DFT results

Task: estimate the r2SCAN meta-GGA result for I-substituted β-Ga₂O₃ (C2/m, I on O sites, I/(I+O) = 2.78 at.%, 1.6×10²¹ cm⁻³) (periodic array of neutral dopants, site beside 3 Ga (1 of them tetrahedral), at the undoped r2SCAN lattice, no spin-orbit coupling) (remark: the same calculation in HSE06 missed its lab check; forms that distort the whole host were lower).
Answer: Moss–Burstein shift from rigid-band filling of the pure host to the same electron concentration 1.370 eV, optical effective mass m*_opt from rigidly filling the undoped host's conduction band with as many electrons 0.485 m_0 and bare plasma energy for the same number of electrons in the rigid bands of the undoped host 2.12 eV

Q: What does LAK on r2SCAN geometries give for Ge-substituted GaAs (F-43m, 3.12% Ge occupancy on the As site, 6.9×10²⁰ cm⁻³) (periodic dopants in charge state q = 0, undoped lattice parameters from r2SCAN, w/o SOC) (remark: the same calculation in HSE06 missed its lab check)?
A: The optical band gap widening of the undoped host with the same number of holes in the rigid-band model is 0.415 eV, the hole optical mass from rigid-band filling of the pure host to the same carrier concentration is 0.426 m_0 and the unscreened plasmon energy of the undoped host at matched hole density in the rigid-band approximation (RBA) is 1.49 eV.

Q: What does TASK on r2SCAN geometries give for InAs (F-43m) with Zn on 6.25% of the In sites (1.1×10²¹ cm⁻³) (periodic array of neutral dopants, at the undoped r2SCAN+rVV10 lattice, no spin-orbit coupling) (remark: the same calculation in HSE06 missed its lab check)?
A: The optical band gap widening of the undoped host with the same number of holes in the rigid-band model is 0.574 eV, the hole optical mass from rigid-band filling of the pure host to the same carrier concentration is 0.484 m_0 and the unscreened plasmon energy of the undoped host at matched hole density in the rigid-band approximation (RBA) is 1.78 eV.

Q: What does LAK on r2SCAN geometries give for InAs:Sn (F-43m, [Sn] = 1.1×10²¹ cm⁻³, 6.25% of the In sublattice) (neutral dopant repeated periodically, cell clamped at the dopant-free r2SCAN+rVV10 lattice, SO coupling ignored) (remark: the same calculation in HSE06 missed its lab check)?
A: The Moss–Burstein shift from rigid-band filling of the pure host to the same electron concentration is 1.425 eV, the optical effective mass m*_opt from rigidly filling the undoped host's conduction band with as many electrons is 0.270 m_0 and the bare plasma energy for the same number of electrons in the rigid bands of the undoped host is 2.38 eV.

Q: What does HSE06 on r2SCAN geometries give for Ge (Fd-3m) substitutionally doped with 1.4×10²¹ cm⁻³ Te (3.12 at.%) (neutral dopants in a periodic supercell, undoped r2SCAN lattice parameters, without SOC, CBM taken at L) (remark: this method missed its lab check)?
A: The Moss–Burstein shift from rigid-band filling of the pure host to the same electron concentration is 0.764 eV, the optical effective mass m*_opt from rigidly filling the undoped host's conduction band with as many electrons is 0.244 m_0 and the bare plasma energy for the same number of electrons in the rigid bands of the undoped host is 3.93 eV.

Task: estimate the TASK on r2SCAN geometries result for Ge-substituted InAs (F-43m, 3.12% Ge occupancy on the In site, 5.6×10²⁰ cm⁻³) (neutral dopant repeated periodically, cell clamped at the dopant-free r2SCAN+rVV10 lattice, SO coupling ignored) (remark: the same calculation in HSE06 missed its lab check; the sampled k-points may miss some valleys).
Answer: shift of the absorption edge to higher energy in the dopant-free host with the same number of extra electrons in jellium 1.363 eV, optical effective mass of the undoped host with the same number of electrons added in a jellium background 0.261 m_0 and Drude plasma frequency of the pristine host with the same electron concentration and a uniform compensating background 1.71 eV

Q: What does HSE06 on r2SCAN geometries give for c-Ge (Fd-3m) at a substitutional Ga doping level of 6.8×10²⁰ cm⁻³ (atomic fraction 1.56%) (neutral dopants in a periodic supercell, undoped r2SCAN lattice parameters, without SOC, CBM taken at L) (remark: this method missed its lab check)?
A: The optical band gap widening of the undoped host with the same number of holes in the rigid-band model is 0.598 eV, the hole optical mass from rigid-band filling of the pure host to the same carrier concentration is 0.291 m_0 and the unscreened plasmon energy of the undoped host at matched hole density in the rigid-band approximation (RBA) is 1.80 eV.

Task: estimate the TASK on r2SCAN geometries result for GaN (space group P6_3mc) doped with 9.2×10²⁰ cm⁻³ of Te replacing 2.08% of the N atoms (periodic dopants in charge state q = 0, undoped lattice parameters from r2SCAN, w/o SOC) (remark: the same calculation in HSE06 missed its lab check).
Answer: Moss–Burstein shift from rigid-band filling of the pure host to the same electron concentration 1.313 eV, optical effective mass m*_opt from rigidly filling the undoped host's conduction band with as many electrons 0.406 m_0 and bare plasma energy for the same number of electrons in the rigid bands of the undoped host 1.76 eV

Q: What does LAK on r2SCAN geometries give for Mg-substituted GaAs (F-43m, 3.7% Mg occupancy on the Ga site, 8.1×10²⁰ cm⁻³) (periodic dopants in charge state q = 0, undoped lattice parameters from r2SCAN, w/o SOC) (remark: the same calculation in HSE06 missed its lab check)?
A: The absorption-edge blueshift is 0.425 eV, the hole Drude effective mass is 0.458 m_0 and the ħω_p is 1.56 eV.

Task: estimate the LAK on r2SCAN geometries result for GaAs (F-43m) with Sn on 6.25% of the Ga sites (1.4×10²¹ cm⁻³) (periodic array of neutral dopants, at the undoped r2SCAN lattice, no spin-orbit coupling) (remark: the same calculation in HSE06 missed its lab check; the sampled k-points may miss some valleys).
Answer: shift of the absorption edge to higher energy in the dopant-free host with the same number of extra electrons in jellium 0.743 eV, optical effective mass of the undoped host with the same number of electrons added in a jellium background 0.248 m_0 and Drude plasma frequency of the pristine host with the same electron concentration and a uniform compensating background 2.76 eV

Q: What does r2SCAN meta-GGA give for InP (F-43m) with Sn on 6.25% of the In sites (1.2×10²¹ cm⁻³) (periodic array of neutral dopants, at the undoped r2SCAN+rVV10 lattice, no spin-orbit coupling) (remark: the same calculation in HSE06 missed its lab check; the sampled k-points may miss some valleys)?
A: The shift of the absorption edge to higher energy in the dopant-free host with the same number of extra electrons in jellium is 1.107 eV, the optical effective mass of the undoped host with the same number of electrons added in a jellium background is 0.300 m_0 and the Drude plasma frequency of the pristine host with the same electron concentration and a uniform compensating background is 2.37 eV.

Task: estimate the r2SCAN meta-GGA result for InGaZnO₄ (space group R3m) doped with 3.1×10²¹ cm⁻³ Ge on 25% of the In sites (non-SOC calculation, crystal with distinct Ga and Zn layers, ordered array of charge-neutral dopants, undoped lattice constants from r2SCAN) (remark: the same calculation in HSE06 missed its lab check).
Answer: Moss–Burstein shift from rigid-band filling of the pure host to the same electron concentration 1.984 eV, optical effective mass m*_opt from rigidly filling the undoped host's conduction band with as many electrons 0.659 m_0 and bare plasma energy for the same number of electrons in the rigid bands of the undoped host 2.53 eV